DFT results

At the transition-state theory on optB88-vdW//r2SCAN+rVV10 (no better than guessing on published processes) level, the initial uptake of bis(acetylacetonato)dicarbonylruthenium with no inhibitor on bare platinum(111) versus amorphous SiO2, OH coverage 4.1 nm⁻² (precursor supplied at 10 Pa) (remark: r2SCAN+rVV10 missed its lab check on sticking probabilities; first steps on ideal surfaces, not a film's selectivity; one patch of a glass that a learned potential made; the limits are for a further step that takes 1 s or no time; the slab has a lower form; this approach missed its lab check on selectivity; uptake on Pt(111) may be too high; uptake on SiO2 is rough) shows a lower limit of log10 of the uptake-rate ratio Pt(111)/SiO2 at 150 °C of 0.0 and an upper estimate of log10 of the uptake rate on Pt(111) relative to SiO2 at 150 °C of 7.6.